Relaxed structures from a DFT study of these cases:
- a Ga vacancy with added 2 H near the interface of Al2O3 on GaN(0001)
- a Ga vacancy near the interface of Al2O3 on GaN(0001)

They can include metastable forms and reference structures, such as a clean host or a free molecule. Learned potentials proposed many of the starting structures, and made any amorphous part.

A periodic cell (Al52Ga74H6N75O79, net moment 1 μB), relaxed in r2SCAN:
286
Lattice="11.4785 0 0 -0.4415 11.47 0 -0.3313 -0.3754 23.6772" pbc="T T T"
N 7.864 5.501 0.037
N 0.796 10.091 0.031
N 8.743 2.46 0.107
N 2.528 4.01 0.078
N 10.957 4.789 0.122
N 6.965 8.557 0.147
N 6.543 0.176 0.225
N 0.339 1.692 0.184
N 4.751 6.268 0.166
N 1.687 7.065 0.248
N 3.908 9.369 0.188
N 10.048 7.835 0.289
N 9.157 10.891 0.28
Ga 5.164 1.488 0.669
Ga 2.16 2.198 0.698
Ga 7.359 3.741 0.674
Ga 2.547 10.631 0.741
Ga 8.304 0.736 0.849
Ga 10.478 3.011 0.769
Ga 4.314 4.472 0.751
Ga 1.226 5.246 0.8
Ga 9.579 6.006 0.802
Ga 6.558 6.753 0.772
Ga 3.484 7.576 0.815
Ga 0.345 8.361 0.831
Ga 5.674 9.833 0.823
Ga 10.968 11.342 0.793
Ga 8.686 9.087 0.883
N 5.192 1.448 2.656
N 2.113 2.209 2.664
N 10.505 2.976 2.717
N 7.399 3.733 2.672
N 4.309 4.495 2.712
N 1.229 5.268 2.741
N 6.532 6.792 2.73
N 2.543 10.629 2.704
N 10.956 11.38 2.732
N 8.291 0.696 2.773
N 9.613 6.017 2.75
N 3.438 7.566 2.751
N 0.355 8.335 2.765
N 8.724 9.095 2.802
N 5.653 9.861 2.758
Ga 3.437 0.948 3.329
Ga 5.643 3.221 3.33
Ga 6.513 0.191 3.366
Ga 0.356 1.7 3.36
Ga 8.731 2.487 3.371
Ga 2.549 3.981 3.359
Ga 10.943 4.751 3.387
Ga 7.841 5.502 3.359
Ga 4.764 6.278 3.357
Ga 1.674 7.048 3.389
Ga 10.056 7.806 3.383
Ga 6.959 8.573 3.405
Ga 3.874 9.361 3.361
Ga 0.794 10.12 3.398
Ga 9.184 10.888 3.4
N 6.52 0.186 5.315
N 3.431 0.951 5.285
N 0.353 1.696 5.307
N 8.744 2.47 5.325
N 5.645 3.231 5.29
N 2.54 3.99 5.317
N 10.943 4.75 5.34
N 7.846 5.519 5.311
N 4.756 6.296 5.312
N 1.663 7.045 5.338
N 10.058 7.807 5.331
N 6.966 8.59 5.347
N 3.871 9.359 5.313
N 0.789 10.109 5.34
N 9.188 10.879 5.337
Ga 5.191 1.455 5.943
Ga 7.411 3.737 5.949
Ga 4.314 4.504 5.925
Ga 6.53 6.798 5.949
Ga 3.428 7.574 5.947
Ga 2.55 10.642 5.922
Ga -0.085 -0.081 6.04
Ga 8.297 0.677 5.967
Ga 2.102 2.205 5.969
Ga 10.516 2.958 5.984
Ga 1.223 5.264 5.986
Ga 9.609 6.023 5.962
Ga 0.34 8.329 5.953
Ga 8.748 9.098 5.973
Ga 5.636 9.874 5.957
N -0.081 -0.085 7.935
N 8.284 0.664 7.916
N 5.181 1.464 7.892
N 2.097 2.213 7.932
N 10.522 2.963 7.942
N 7.414 3.739 7.899
N 4.309 4.519 7.87
N 9.596 6.014 7.914
N 6.535 6.817 7.895
N 3.415 7.583 7.902
N 0.304 8.24 7.915
N 8.757 9.089 7.924
N 5.617 9.885 7.908
N 2.617 10.685 7.874
N 1.212 5.276 7.961
H 0.398 9.209 8.231
H 1.648 10.541 8.173
Ga 8.744 2.444 8.53
Ga 5.637 3.244 8.499
Ga 2.562 3.986 8.538
Ga 4.764 6.305 8.486
Ga 6.973 8.625 8.51
Ga 3.859 9.359 8.549
Ga 6.514 0.209 8.551
Ga 3.437 0.983 8.588
Ga 0.345 1.619 8.603
Ga 10.899 4.746 8.576
Ga 7.834 5.523 8.552
Ga 1.682 7.058 8.592
Ga 10.017 7.771 8.593
Ga 9.25 10.885 8.558
N 5.626 3.257 10.427
N 4.773 6.326 10.411
N 6.988 8.665 10.445
N 6.475 0.252 10.503
N 3.394 0.926 10.542
N 8.733 2.453 10.473
N 2.597 3.973 10.503
N 7.806 5.53 10.517
N 10.059 7.742 10.546
N 3.846 9.377 10.486
N 9.201 10.887 10.521
N 0.341 1.645 10.623
N 10.871 4.746 10.556
N 1.691 7.024 10.571
N 0.798 9.991 10.929
Ga 7.387 3.716 11.046
Ga 1.22 5.204 11.007
Ga 10.467 2.931 11.129
Ga 4.373 4.56 11.066
Ga 6.508 6.868 11.064
Ga 3.484 7.587 11.098
Ga 8.773 9.113 11.092
Ga 5.639 9.922 11.053
Ga 8.27 0.672 11.167
Ga 5.144 1.53 11.173
Ga 2.114 2.213 11.203
Ga -0.115 -0.153 11.27
Ga 9.522 6.007 11.276
Ga 0.313 8.169 11.31
Ga 2.58 10.627 11.252
H 8.302 0.623 12.703
O 1.101 5.019 12.842
O 6.595 7.376 12.831
O 4.79 1.952 12.946
O 7.314 3.377 12.874
O 4.771 4.782 12.909
O 3.883 7.505 12.897
O 9.09 8.96 12.923
O 5.36 9.978 12.874
O 1.835 2.448 13.047
O 10.388 2.999 13.075
O 9.038 6.126 13.139
O -0.221 10.709 13.083
O 2.602 10.862 13.133
O 0.217 7.826 13.206
Al 5.604 3.321 13.742
Al 8.152 7.67 13.66
Al 0.501 3.576 13.788
Al 5.312 8.362 13.807
Al 8.724 2.903 13.88
Al 4.028 6.058 13.924
Al 4.214 10.868 13.942
Al 0.839 6.353 13.962
Al 10.578 9.191 14.086
Al 1.155 11.164 14.324
Al 2.843 2.418 14.531
O 8.64 1.333 14.75
O -0.296 5.218 14.834
O 2.432 6.189 14.77
Al 9.339 5.73 14.92
O 6.976 8.612 14.852
O 5.518 0.479 15.016
O 4.114 3.619 14.998
O 4.281 9.407 14.98
O 0.396 0.798 15.145
O 5.093 6.846 15.061
O 9.652 7.624 15.109
O 6.638 2.982 15.23
O 8.971 4.01 15.186
O 0.718 9.647 15.238
O 9.445 10.248 15.211
O 3.01 0.78 15.263
Al 10.13 0.507 15.367
O 1.352 3.155 15.36
Al 7.012 1.18 15.592
O 7.534 5.939 15.658
Al 7.963 9.638 15.941
Al 6.507 7.314 16.13
Al 7.46 4.219 16.294
Al 4.483 0.85 16.508
Al 2.421 6.496 16.516
Al 0.625 1.971 16.628
Al -0.159 5.058 16.637
O 7.249 11.092 16.551
Al 4.347 3.974 16.73
Al 4.076 9.158 16.669
O 10.324 1.436 16.841
O 2.586 8.223 16.842
O 0.745 6.493 16.897
Al 0.981 9.115 16.895
O 9.731 5.824 16.964
Al 9.625 7.61 17.026
O 7.973 8.273 17.085
O 6.143 1.44 17.209
O 3.818 2.384 17.294
O 5.924 4.532 17.375
O 3.231 5.223 17.422
O 5.33 8.05 17.351
O 10.772 8.906 17.435
O -0.016 3.547 17.511
O 3.974 10.756 17.459
O 8.503 3.818 17.776
Al 9.564 2.459 18.027
Al 7.146 0.367 18.076
O 1.5 1.385 18.105
O 1.559 9.862 18.478
Al 9.061 5.36 18.698
O 8.493 1.188 18.756
Al 3.319 2.333 18.987
O 9.7 7.228 19.002
Al 5.073 7.679 19.068
Al 10.267 9.304 19.12
Al 1.528 -0.015 19.206
Al 5.896 4.644 19.204
O 5.904 10.796 19.249
O 2.136 3.679 19.349
O 8.677 10.124 19.349
O -0.633 11.02 19.314
Al 0.31 3.469 19.387
O 10.711 4.963 19.445
Al 2.927 5.325 19.377
O 4.649 6.014 19.427
O 3.747 8.815 19.419
Al 4.089 10.657 19.36
O 10.562 2.197 19.507
O 1.675 6.647 19.458
O 3.395 0.611 19.598
Al 9.859 0.502 19.679
O 4.816 3.277 19.678
O 7.539 5.213 19.707
Al 1.944 8.45 19.653
Al -0.194 6.669 19.817
O 6.501 8.095 19.937
Al 7.11 9.69 19.866
O 0.116 8.505 20.079
O 1.581 -0.275 21.136
O 6.734 2.088 21.343
O 0.537 3.626 21.311
O 3.044 5.14 21.302
O 3.977 10.625 21.322
O 9.32 0.63 21.411
O 3.403 2.291 21.546
O 5.808 4.777 21.532
O 2.041 8.655 21.471
Al 5.244 2.944 21.562
O 8.964 3.86 21.579
O 10.785 6.32 21.556
O 7.238 9.762 21.635
Al 3.165 0.462 21.677
Al 7.605 5.135 21.654
O 8.023 6.924 21.725
O 4.829 7.647 21.741
O 10.024 9.265 21.734
Al 0.475 9.597 21.764
Al 8.349 2.135 21.898
Al 2.235 3.647 21.869
Al 10.609 4.521 21.919
Al 6.632 8.072 21.889
Al 4.478 5.9 21.982
Al 3.665 9.008 22.013
Al 9.631 7.528 22.142
Al 8.762 10.48 22.142
H -0.015 1.296 22.84
H 6.25 -0.229 22.882
H 1.351 6.716 22.905
N 3.095 0.515 23.648
N 5.262 2.87 23.646

A periodic cell (Al52Ga74H6N75O79, net moment 1 μB), relaxed in r2SCAN:
286
Lattice="11.4785 0 0 -0.4415 11.47 0 -0.3313 -0.3754 23.6772" pbc="T T T"
N 7.861 5.502 0.037
N 0.793 10.092 0.032
N 8.739 2.461 0.107
N 2.526 4.01 0.077
N 10.953 4.79 0.122
N 6.961 8.558 0.148
N 6.537 0.176 0.227
N 0.335 1.692 0.186
N 4.749 6.269 0.167
N 1.684 7.066 0.248
N 3.905 9.369 0.187
N 10.045 7.837 0.29
N 9.153 10.893 0.283
Ga 5.158 1.488 0.673
Ga 2.159 2.198 0.698
Ga 7.354 3.742 0.674
Ga 2.545 10.631 0.742
Ga 8.296 0.737 0.848
Ga 10.473 3.014 0.766
Ga 4.312 4.473 0.751
Ga 1.224 5.247 0.799
Ga 9.575 6.008 0.802
Ga 6.555 6.754 0.773
Ga 3.482 7.577 0.817
Ga 0.343 8.362 0.831
Ga 5.668 9.832 0.827
Ga 10.966 11.342 0.795
Ga 8.682 9.086 0.883
N 5.182 1.447 2.659
N 2.112 2.208 2.664
N 10.497 2.981 2.715
N 7.393 3.735 2.672
N 4.306 4.495 2.711
N 1.226 5.267 2.739
N 6.529 6.793 2.731
N 2.539 10.627 2.702
N 10.951 11.381 2.737
N 8.282 0.698 2.773
N 9.61 6.02 2.751
N 3.437 7.567 2.751
N 0.354 8.335 2.766
N 8.719 9.095 2.804
N 5.646 9.86 2.76
Ga 3.429 0.939 3.344
Ga 0.353 1.709 3.346
Ga 5.637 3.218 3.334
Ga 6.501 0.19 3.37
Ga 8.723 2.49 3.367
Ga 2.548 3.98 3.358
Ga 10.941 4.756 3.384
Ga 7.838 5.504 3.36
Ga 4.761 6.279 3.358
Ga 1.675 7.046 3.388
Ga 10.056 7.809 3.384
Ga 6.952 8.575 3.408
Ga 3.865 9.363 3.376
Ga 0.798 10.119 3.399
Ga 9.172 10.89 3.388
N 6.508 0.184 5.318
N 3.416 0.939 5.294
N 0.344 1.71 5.301
N 8.735 2.474 5.324
N 5.639 3.225 5.293
N 2.539 3.987 5.317
N 10.941 4.757 5.338
N 7.847 5.52 5.312
N 4.758 6.293 5.311
N 1.665 7.041 5.334
N 10.059 7.811 5.335
N 6.963 8.593 5.349
N 3.859 9.357 5.318
N 0.776 10.111 5.342
N 9.173 10.887 5.335
Ga 11.384 -0.07 5.939
Ga 4.314 4.503 5.926
Ga 6.528 6.799 5.949
Ga 8.276 0.685 5.958
Ga 5.171 1.447 5.956
Ga 2.106 2.201 5.97
Ga 10.503 2.972 5.971
Ga 7.4 3.74 5.95
Ga 1.226 5.261 5.985
Ga 9.608 6.029 5.963
Ga 3.432 7.574 5.954
Ga 0.347 8.326 5.952
Ga 8.743 9.096 5.969
Ga 5.619 9.871 5.969
Ga 2.537 10.632 6.026
N 11.338 0 7.895
N 8.288 0.671 7.914
N 5.168 1.462 7.9
N 2.097 2.205 7.933
N 10.506 2.973 7.935
N 7.413 3.745 7.9
N 4.316 4.518 7.871
N 9.609 6.034 7.917
N 6.547 6.816 7.894
N 3.429 7.573 7.904
N 0.343 8.227 7.915
N 8.772 9.094 7.923
N 5.631 9.875 7.914
N 2.533 10.635 7.918
N 1.22 5.25 7.96
H 0.688 9.137 8.231
H 0.2 10.883 8.198
Ga 6.493 0.203 8.547
Ga 8.729 2.455 8.536
Ga 5.63 3.233 8.501
Ga 2.582 3.971 8.54
Ga 4.773 6.308 8.487
Ga 6.972 8.621 8.512
Ga 3.808 9.397 8.533
Ga 3.395 0.88 8.574
Ga 0.353 1.728 8.622
Ga 10.902 4.761 8.576
Ga 7.843 5.529 8.553
Ga 1.709 7.024 8.585
Ga 10.052 7.793 8.6
Ga 9.174 10.877 8.576
N 5.63 3.257 10.43
N 4.783 6.324 10.412
N 7 8.664 10.447
N 6.481 0.251 10.503
N 3.396 0.924 10.546
N 8.736 2.454 10.476
N 2.604 3.97 10.505
N 7.815 5.53 10.518
N 10.07 7.746 10.549
N 3.855 9.374 10.488
N 9.209 10.888 10.519
N 0.342 1.651 10.617
N 10.876 4.747 10.555
N 1.701 7.019 10.568
N 0.798 9.994 10.917
Ga 7.387 3.719 11.047
Ga 1.229 5.202 11.009
Ga 5.638 9.918 11.047
Ga 10.465 2.938 11.139
Ga 4.38 4.56 11.067
Ga 6.514 6.869 11.066
Ga 3.495 7.59 11.092
Ga 8.778 9.109 11.098
Ga 8.265 0.675 11.171
Ga 5.139 1.527 11.166
Ga 2.13 2.209 11.206
Ga 2.583 10.622 11.237
Ga -0.11 -0.15 11.285
Ga 9.529 6.01 11.277
Ga 0.328 8.17 11.307
H 8.329 0.612 12.705
O 1.101 5.018 12.842
O 6.601 7.375 12.833
O 4.787 1.954 12.944
O 7.318 3.373 12.874
O 4.776 4.782 12.911
O 3.89 7.505 12.895
O 9.095 8.962 12.926
O 5.37 9.98 12.874
O 1.832 2.444 13.046
O 10.39 2.998 13.077
O 9.044 6.127 13.14
O -0.223 10.715 13.084
O 2.601 10.857 13.131
O 0.222 7.827 13.205
Al 5.605 3.319 13.742
Al 8.156 7.67 13.663
Al 0.504 3.576 13.791
Al 5.317 8.364 13.804
Al 8.724 2.902 13.884
Al 4.034 6.061 13.922
Al 4.215 10.866 13.935
Al 0.843 6.353 13.961
Al 10.582 9.19 14.09
Al 1.162 11.163 14.323
Al 2.847 2.415 14.526
O 8.642 1.33 14.749
O -0.292 5.217 14.834
O 2.437 6.188 14.767
Al 9.342 5.73 14.921
O 6.98 8.612 14.852
O 5.518 0.479 15.012
O 4.117 3.615 14.998
O 4.285 9.408 14.978
O 0.4 0.796 15.146
O 5.095 6.846 15.062
O 9.655 7.625 15.109
O 6.643 2.981 15.228
O 8.974 4.01 15.187
O 0.717 9.645 15.236
O 9.447 10.248 15.213
O 3.011 0.778 15.263
Al 10.134 0.507 15.368
O 1.357 3.153 15.359
Al 7.013 1.178 15.591
O 7.537 5.94 15.658
Al 7.965 9.639 15.943
Al 6.508 7.315 16.13
Al 7.46 4.22 16.293
Al 4.483 0.85 16.505
Al 2.426 6.498 16.512
Al 0.629 1.973 16.627
Al -0.154 5.062 16.637
O 7.25 11.092 16.552
Al 4.345 3.973 16.729
Al 4.079 9.16 16.666
O 10.327 1.441 16.84
O 2.589 8.225 16.839
O 0.747 6.501 16.889
Al 0.981 9.111 16.893
O 9.734 5.824 16.963
Al 9.625 7.61 17.027
O 7.974 8.273 17.086
O 6.143 1.44 17.207
O 3.818 2.383 17.293
O 5.924 4.531 17.373
O 3.23 5.222 17.42
O 5.332 8.052 17.352
O 10.771 8.906 17.435
O -0.01 3.551 17.511
O 3.974 10.756 17.458
O 8.503 3.819 17.776
Al 9.563 2.46 18.027
Al 7.145 0.368 18.076
O 1.502 1.387 18.107
O 1.557 9.86 18.476
Al 9.061 5.36 18.698
O 8.493 1.188 18.754
Al 3.315 2.332 18.985
O 9.699 7.227 19.002
Al 5.072 7.68 19.068
Al 10.267 9.307 19.119
Al 1.529 -0.015 19.205
Al 5.894 4.645 19.203
O 5.903 10.797 19.25
O 2.135 3.679 19.349
O 8.677 10.124 19.349
O -0.633 11.022 19.312
Al 0.31 3.47 19.387
O 10.709 4.964 19.447
Al 2.926 5.325 19.376
O 4.647 6.015 19.425
O 3.745 8.815 19.419
Al 4.088 10.657 19.36
O 10.561 2.199 19.505
O 1.672 6.647 19.456
O 3.394 0.61 19.597
Al 9.858 0.503 19.68
O 4.814 3.277 19.676
O 7.537 5.214 19.707
Al 1.942 8.451 19.652
Al -0.196 6.67 19.818
O 6.499 8.097 19.938
Al 7.11 9.691 19.866
O 0.113 8.507 20.079
O 1.579 -0.275 21.135
O 6.731 2.088 21.341
O 0.535 3.627 21.311
O 3.042 5.141 21.302
O 3.976 10.625 21.322
O 9.319 0.632 21.411
O 3.401 2.291 21.545
O 5.806 4.778 21.532
O 2.038 8.655 21.471
Al 5.241 2.944 21.561
O 8.962 3.86 21.579
O 10.782 6.321 21.557
O 7.238 9.763 21.636
Al 3.163 0.462 21.677
Al 7.603 5.136 21.654
O 8.021 6.925 21.726
O 4.827 7.647 21.74
O 10.022 9.267 21.736
Al 0.474 9.597 21.764
Al 8.346 2.136 21.898
Al 2.233 3.647 21.868
Al 10.606 4.522 21.918
Al 6.63 8.073 21.89
Al 4.476 5.9 21.983
Al 3.663 9.008 22.012
Al 9.628 7.53 22.143
Al 8.761 10.481 22.143
H -0.018 1.296 22.842
H 6.241 -0.229 22.883
H 1.349 6.717 22.905
N 3.092 0.515 23.647
N 5.259 2.87 23.646

A periodic cell (Al52Ga74H6N75O79, charge +1, net moment 2 μB), relaxed in r2SCAN:
286
Lattice="11.4785 0 0 -0.4415 11.47 0 -0.3313 -0.3754 23.6772" pbc="T T T"
N 7.859 5.5 0.038
N 0.794 10.09 0.036
N 8.738 2.462 0.106
N 2.526 4.01 0.072
N 10.951 4.79 0.12
N 6.962 8.555 0.148
N 6.539 0.176 0.224
N 0.335 1.692 0.185
N 4.749 6.266 0.167
N 1.683 7.065 0.248
N 3.905 9.367 0.187
N 10.044 7.835 0.292
N 9.154 10.893 0.283
Ga 5.161 1.488 0.661
Ga 2.159 2.2 0.686
Ga 7.353 3.741 0.667
Ga 4.311 4.47 0.743
Ga 2.546 10.63 0.734
Ga 8.298 0.738 0.84
Ga 10.472 3.014 0.758
Ga 1.223 5.244 0.79
Ga 9.574 6.005 0.796
Ga 6.555 6.752 0.767
Ga 3.482 7.574 0.807
Ga 0.342 8.359 0.824
Ga 5.671 9.832 0.816
Ga 10.966 11.341 0.786
Ga 8.682 9.086 0.875
N 5.19 1.448 2.656
N 2.114 2.21 2.66
N 10.501 2.979 2.713
N 7.398 3.733 2.672
N 4.308 4.493 2.71
N 1.228 5.266 2.737
N 9.612 6.017 2.749
N 6.532 6.79 2.73
N 3.44 7.564 2.747
N 2.544 10.627 2.707
N 10.954 11.38 2.736
N 8.287 0.699 2.77
N 0.355 8.333 2.766
N 8.722 9.093 2.8
N 5.653 9.86 2.755
Ga 3.437 0.949 3.318
Ga 0.357 1.71 3.334
Ga 5.643 3.22 3.323
Ga 2.55 3.981 3.349
Ga 4.765 6.274 3.349
Ga 3.877 9.356 3.349
Ga 6.508 0.19 3.356
Ga 8.728 2.49 3.361
Ga 10.943 4.754 3.377
Ga 7.841 5.501 3.353
Ga 1.678 7.043 3.374
Ga 10.054 7.804 3.371
Ga 6.956 8.57 3.397
Ga 0.796 10.116 3.376
Ga 9.172 10.887 3.374
N 6.519 0.183 5.312
N 3.43 0.951 5.283
N 0.354 1.706 5.296
N 8.745 2.47 5.324
N 5.648 3.228 5.29
N 2.542 3.987 5.316
N 10.945 4.753 5.339
N 7.851 5.518 5.311
N 4.761 6.292 5.309
N 1.671 7.042 5.328
N 10.059 7.809 5.328
N 6.969 8.587 5.345
N 3.876 9.351 5.306
N 0.791 10.112 5.347
N 9.178 10.878 5.327
Ga 11.386 -0.074 5.921
Ga 5.192 1.454 5.936
Ga 7.411 3.738 5.945
Ga 4.319 4.501 5.918
Ga 6.532 6.794 5.943
Ga 3.436 7.566 5.939
Ga 0.346 8.322 5.932
Ga 5.64 9.87 5.947
Ga 2.57 10.64 5.902
Ga 8.289 0.682 5.95
Ga 2.106 2.206 5.959
Ga 10.512 2.967 5.969
Ga 1.228 5.262 5.978
Ga 9.611 6.025 5.958
Ga 8.745 9.091 5.963
N 11.239 0.074 7.851
N 8.286 0.668 7.91
N 5.176 1.452 7.889
N 2.099 2.203 7.931
N 10.519 2.959 7.939
N 7.418 3.736 7.899
N 4.317 4.511 7.867
N 9.602 6.016 7.916
N 6.542 6.812 7.893
N 3.429 7.571 7.898
N 0.294 8.101 7.869
N 8.759 9.087 7.923
N 5.626 9.88 7.901
N 2.613 10.661 7.858
N 1.219 5.255 7.959
H 1.664 10.397 8.122
Ga 8.737 2.45 8.542
Ga 5.639 3.234 8.501
Ga 2.584 3.979 8.546
Ga 4.776 6.294 8.49
Ga 6.967 8.611 8.517
Ga 3.878 9.342 8.545
Ga 6.504 0.2 8.555
Ga 3.433 0.964 8.592
Ga 10.905 4.755 8.588
Ga 7.834 5.521 8.562
Ga 1.716 7.03 8.608
Ga 10.017 7.78 8.619
Ga 9.157 10.859 8.6
Ga 0.368 1.711 8.659
H 0.774 9.894 9.717
N 5.629 3.248 10.426
N 4.779 6.318 10.412
N 6.986 8.663 10.448
N 6.484 0.245 10.499
N 3.394 0.915 10.538
N 8.741 2.444 10.479
N 2.603 3.965 10.507
N 7.809 5.526 10.522
N 3.847 9.37 10.476
N 9.216 10.876 10.534
N 0.348 1.628 10.638
N 10.874 4.739 10.559
N 1.697 7.019 10.576
N 10.059 7.743 10.558
N 0.79 9.981 10.733
Ga 1.226 5.198 11.02
Ga 7.389 3.711 11.053
Ga 4.381 4.553 11.075
Ga 6.509 6.865 11.081
Ga 3.493 7.582 11.101
Ga 8.763 9.104 11.118
Ga 5.633 9.92 11.068
Ga 8.271 0.668 11.184
Ga 5.15 1.519 11.171
Ga 2.129 2.207 11.223
Ga 10.469 2.925 11.156
Ga 2.568 10.612 11.237
Ga 9.523 6.002 11.293
Ga 0.317 8.17 11.322
Ga -0.541 11.285 11.342
H 8.312 0.591 12.715
O 1.099 5.025 12.847
O 6.591 7.394 12.838
O 4.788 1.933 12.939
O 7.315 3.358 12.871
O 4.78 4.778 12.913
O 3.887 7.51 12.895
O 9.081 8.963 12.937
O 5.325 10.003 12.876
O 1.832 2.448 13.051
O 10.39 2.999 13.085
O 9.036 6.128 13.143
O -0.257 10.72 13.119
O 2.555 10.833 13.101
O 0.224 7.836 13.196
Al 5.602 3.303 13.749
Al 8.145 7.672 13.683
Al 0.502 3.588 13.807
Al 5.3 8.391 13.819
Al 8.719 2.903 13.898
Al 4.04 6.065 13.921
Al 0.845 6.363 13.97
Al 4.165 10.906 13.953
Al 10.565 9.205 14.109
Al 1.132 11.142 14.332
Al 2.84 2.399 14.536
O 8.653 1.326 14.75
O -0.287 5.217 14.838
O 2.444 6.187 14.763
Al 9.343 5.734 14.93
O 6.965 8.629 14.859
O 5.537 0.482 15.017
O 4.122 3.594 14.993
O 4.256 9.429 14.979
O 5.088 6.863 15.064
O 9.645 7.628 15.108
O 3.049 0.737 15.215
O 0.42 0.784 15.2
O 6.656 2.98 15.223
O 8.972 4.018 15.19
O 0.705 9.618 15.238
O 9.438 10.252 15.236
Al 10.144 0.509 15.386
O 1.364 3.143 15.363
Al 7.026 1.178 15.6
O 7.532 5.95 15.653
Al 7.952 9.649 15.958
Al 6.502 7.323 16.136
Al 7.455 4.228 16.292
Al 4.503 0.849 16.509
Al 2.435 6.506 16.507
Al -0.148 5.088 16.646
O 7.249 11.103 16.57
Al 0.623 1.991 16.651
Al 4.336 3.967 16.726
Al 4.077 9.172 16.671
O 10.318 1.474 16.844
O 2.6 8.226 16.847
O 0.744 6.548 16.852
Al 0.972 9.075 16.895
O 9.734 5.832 16.963
Al 9.613 7.616 17.035
O 7.963 8.275 17.09
O 6.146 1.456 17.213
O 3.804 2.372 17.277
O 5.914 4.532 17.363
O 3.216 5.215 17.414
O 5.329 8.062 17.354
O 10.758 8.91 17.44
O 0.02 3.581 17.516
O 3.98 10.764 17.467
O 8.496 3.832 17.776
Al 9.536 2.465 18.041
Al 7.135 0.378 18.091
O 1.508 1.403 18.129
O 1.55 9.853 18.473
Al 9.054 5.368 18.704
O 8.484 1.194 18.771
Al 3.288 2.323 18.969
O 9.689 7.226 19.006
Al 5.068 7.683 19.069
Al 10.267 9.317 19.121
Al 1.53 -0.021 19.207
Al 5.885 4.643 19.195
O 5.901 10.801 19.261
O -0.634 11.032 19.309
Al 0.307 3.477 19.389
O 2.133 3.683 19.363
Al 2.921 5.327 19.377
O 4.641 6.016 19.418
O 1.661 6.647 19.445
O 3.742 8.818 19.43
O 8.677 10.131 19.359
Al 4.089 10.658 19.369
O 10.555 2.209 19.502
O 10.7 4.967 19.456
O 3.391 0.606 19.604
Al 9.859 0.51 19.685
O 4.803 3.274 19.665
O 7.525 5.215 19.705
Al 1.938 8.45 19.652
Al -0.204 6.674 19.825
O 6.497 8.098 19.939
Al 7.109 9.692 19.869
O 0.108 8.51 20.083
O 1.577 -0.28 21.139
O 6.726 2.085 21.341
O 0.529 3.625 21.313
O 3.036 5.149 21.303
O 3.975 10.625 21.329
O 9.322 0.635 21.417
Al 5.235 2.942 21.546
O 5.799 4.773 21.531
O 2.035 8.648 21.473
O 3.402 2.29 21.552
O 8.955 3.861 21.578
Al 7.596 5.134 21.645
O 10.782 6.324 21.563
O 7.237 9.762 21.64
Al 3.162 0.461 21.672
O 8.018 6.922 21.727
O 4.827 7.644 21.743
O 10.022 9.267 21.744
Al 0.472 9.593 21.763
Al 8.342 2.137 21.893
Al 2.231 3.648 21.857
Al 10.601 4.523 21.912
Al 6.628 8.071 21.885
Al 4.474 5.899 21.981
Al 3.661 9.005 22.007
Al 9.624 7.53 22.142
Al 8.76 10.482 22.141
H -0.021 1.296 22.84
H 6.243 -0.229 22.88
H 1.348 6.716 22.905
N 3.092 0.514 23.649
N 5.26 2.869 23.647
